Computed values

| Formula | Symmetry | Functional | Result |
|---|---|---|---|
| C22H24N2O6 | P-1 | r²SCAN+rVV10 | bulk/shear modulus ratio 2.35; longitudinal wave velocity 3.97 km/s; speed of sound (transverse waves) 2.07 km/s; average speed of sound 2.31 km/s; Debye temperature θD 343 K; minimum lattice thermal conductivity κ_min 1.1 W m-1 K-1 |
| YNi4ZnAl2 | R-3m | r2SCAN | reflectivity (450 nm) 52 %; reflectivity (550 nm) 59 %; reflectivity (633 nm) 63 %; reflectivity (650 nm) 64 % |
| NiCo3As3S5 | R3 | r2SCAN | Ni 3d electron count per atom (filled states) 8.7; mean energy of the filled nickel 3d states measured from the Fermi level -2.87 eV; Co 3d electron count per atom (filled states) 7.8; mean energy of the filled cobalt 3d states measured from the Fermi level -2.19 eV; As 4s electron count per atom (filled states) 1.7; mean energy of the filled arsenic 4s states measured from the Fermi level -11.25 eV |
| PbSmInBr6 | P-31c | r²SCAN+rVV10 | mh* (ab plane) 1.0 mₑ; m*h,∥c 5.7 mₑ |
| LaNi4P3 | P4/mmm | r2SCAN | ε″ (interband, 0.5 eV) 83; ε″ (interband, 0.75 eV) 51; ε″ (interband, 1 eV) 30; ε″ (interband, 1.25 eV) 23; ε″ (interband, 1.5 eV) 18; ε″ (interband, 2 eV) 12 |
| ZrFe4Si2 | Pnnm | r2SCAN | Vzz at the Zr nucleus -5.15 ×10²¹ V/m²; Zr-site field-gradient asymmetry parameter 0.77; Zr quadrupolar coupling constant CQ (absolute value) 21.9 MHz; max. NQR freq. (Zr) 6.03 MHz; Vzz at the Si nucleus 1.06 ×10²¹ V/m²; Si-site field-gradient asymmetry parameter 0.72 |
| Ba2AgTeO6 | I4/m | r2SCAN | absolute local spin moment on Ag including SOC 0.40 μ_B |
| TbNiBC | P4/nmm | r2SCAN | N(EF) 0.17 per eV per atom |